crystal	system	method	remark	¹⁷O quadrupolar coupling constant C_Q [MHz]
amorphous InGaZnO$_{4}$ generated with a cooling rate of 3 K/ps	O atom (bonded to 1 In, 1 Ga and 2 Zn; to 1 In and 3 Zn without the defect; 1.83 Å from the defect) at an O vacancy (charge 0; the missing O was bonded to 1 In, 1 Ga and 1 Zn; nearest metals In at 1.7 Å, Zn at 2.0 Å, Ga at 2.1 Å, Zn at 2.8 Å and Ga at 3.1 Å)	HSE06 on r²SCAN geometries	such values missed their lab check; a learned potential made the glass; it may ionize in a larger cell	-2.94